We ran harmonic transition-state theory on rev-vdW-DF2 on the decomposition of surface-bound CH2C(CH2)CHO to surface-bound CH2C(CH2)CO and hydrogen adatom on Ru(0001) (remark: this method missed its lab check on barriers) and found that its 200 °C forward rate constant, log10(k/s⁻¹) is 10.8, its 300 °C forward rate constant, log10(k/s⁻¹) is 11.3, its 400 °C forward rate constant, log10(k/s⁻¹) is 11.6 and its log10 k_b (s⁻¹ per site, unit coverages) at 300 °C is 8.5.